Simulation summary

WV3S8 (space group Imm2)
functional: PBE+D3(BJ)
net moment: 0.1 μB/atom

CrAg2SiO5 (space group P4/nmm)
functional: DFT (r2SCAN)
net moment: 0.2 μB/atom

Sr2RuNbO6 (space group C2/m), -1% uniaxial strain along [010]
functional: DFT (PBE)
net moment: 0.1 μB/atom

SbVSe4 (space group P63/mmc)
functional: PBE+D3(BJ)
net moment: 0.2 μB/atom